Q: What does transition-state theory on ωB97M-V//r²SCAN+rVV10 with a CCSD(T) cluster correction give for the reaction H2(g) + Cl* → H* + HCl(g) (exchange with a surface group; the two bonds swap partners) at a surface Si atom that is rebonded to a step on chlorine-covered silicon (001)-2×1 surface containing rebonded SB steps (4.73 nm² cell) (remark: not checked against measurements)?
A: The log10 r (r in s⁻¹ per free site), from the gas phase at 1 Torr and 400 °C is -11.4, the log10 r (r in s⁻¹ per free site), from the gas phase at 1 Torr and 600 °C is -7.7, the log10 r (r in s⁻¹ per free site), from the gas phase at 1 Torr and 800 °C is -5.5 and the log10 r (r in s⁻¹ per free site), from the gas phase at 1 Torr and 1000 °C is -3.9.

Q: What does transition-state theory on ωB97M-V//r²SCAN+rVV10 give for the reaction O-SiPh(OMe)2* + H2O → O-Si(OH)(OMe)2* + C6H6 (co-reactant's ligand exchange; following O-H* + SiPh(OMe)3 → O-SiPh(OMe)2* + MeOH; the grafted Si is bonded to one O of the surface) on α-cristobalite SiO2(101) surface with a single-silanol density of 4.9 nm⁻² (1.63 nm² cell) (remark: r2SCAN+rVV10 missed its lab check on barriers)?
A: The log10 r (r in s⁻¹ per free site), from the gas phase at 1 Torr and 100 °C is -19.5, the log10 r (r in s⁻¹ per free site), from the gas phase at 1 Torr and 200 °C is -15.1, the log10 r (r in s⁻¹ per free site), from the gas phase at 1 Torr and 300 °C is -12.1, the log10 r (r in s⁻¹ per free site), from the gas phase at 1 Torr and 400 °C is -10.1, the log10 of the rate coefficient in s⁻¹ for crossing the barrier out of the adsorbed state at 100 °C is -16.9 and the log10 of the rate coefficient in s⁻¹ for crossing the barrier out of the adsorbed state at 200 °C is -10.7.

Task: estimate the transition-state theory on RPBE//r²SCAN+rVV10 result for the reaction Ge2H6(g) → GeH3* + GeH3* (dissociative adsorption) at the two atoms of one dimer (bare Ge and bare Ge) on otherwise H-covered Ge(001)-2×1 (2.56 nm² cell) (remark: r2SCAN+rVV10 missed its lab check on barriers).
Answer: log10 r (r in s⁻¹ per free site), from the gas phase at 1 Torr and 300 °C -7.0, log10 r (r in s⁻¹ per free site), from the gas phase at 1 Torr and 400 °C -5.7 and log10 r (r in s⁻¹ per free site), from the gas phase at 1 Torr and 500 °C -4.7

Task: estimate the transition-state theory on r²SCAN+rVV10 result for the reaction SiHCl3(g) → SiHCl2* + Cl* (dissociative adsorption) at two neighbouring rebonded atoms at a step's foot (bare Ge and bare Ge) on otherwise H-covered Si(001)-2×1 with rebonded SB steps (4.73 nm² cell) (remark: this method missed its lab check on barriers).
Answer: log10 r (r in s⁻¹ per free site), from the gas phase at 1 Torr and 400 °C 1.7, log10 r (r in s⁻¹ per free site), from the gas phase at 1 Torr and 600 °C 1.7, log10 r (r in s⁻¹ per free site), from the gas phase at 1 Torr and 800 °C 1.7, log10 r (r in s⁻¹ per free site), from the gas phase at 1 Torr and 1000 °C 1.8, log10 of the rate coefficient in s⁻¹ for crossing the barrier out of the adsorbed state at 400 °C 10.0 and log10 of the rate coefficient in s⁻¹ for crossing the barrier out of the adsorbed state at 600 °C 10.5